DFT (PBE) gives Mg2CdZnS4 in I-42m (+2.4% biaxial strain in the (001) plane) an energy relative to the unstrained cell of 4.403 meV/atom and a mean in-plane stress, positive in tension of 1.302 GPa.
PET-OMAD-S (machine-learned potential) predicts that SiO₂ in P6₂22, No. 180 (+0.75% shear strain between [1-100] and [11-20]) has an energy relative to the unstrained cell of 0.123 meV/atom and a shear stress of 0.389 GPa.
PET-OMat-S (machine-learned potential) predicts that SnSi4C5 in R3m (-2.4% uniaxial strain along [1-100], other dimensions held) has an energy relative to the unstrained cell of 8.498 meV/atom and a uniaxial stress, positive in tension of -9.837 GPa.
r2SCAN meta-GGA predicts that Ru₅Rh in C2/m, No. 12 (+2.4% biaxial strain in the (001) plane) (remark: doubtful) has an energy relative to the unstrained cell of 32.97 meV/atom.